DFT results

- methyl-functionalized amorphous SiO₂ (model of SiOCH) with 2.8 Si-CH₃/nm² and 1.4 OH/nm², reaction OH* + Hacac → acac* + H2O (Hacac = acetylacetone (enol)), simulation cell cross-section 1.45 nm²: r2SCAN+rVV10 (remark: one patch of a glass that a learned potential made; the slab may have a lower form) transition-state Bader charge of the reacting Si atom 3.35 e, transition-state Bader charge of the reacting H atom 0.64 e